Computed values

Within rev-vdW-DF2, Au4As4SeS3 (P1, No. 1) (remark: doubtful: the cell and its end members may not have kept one structure) is found to have an energy of mixing ΔE_mix (reference states: AuAsS and AuAsSe, both in space group Pca21) of 1.199 meV per atom.
Within r2SCAN+D3(BJ), Au4As4Se3S (P1, No. 1) (remark: doubtful: the cell and its end members may not have kept one structure) is found to have an energy of mixing ΔE_mix (reference states: AuAsS and AuAsSe, both in space group Pca21) of -1.057 meV per atom.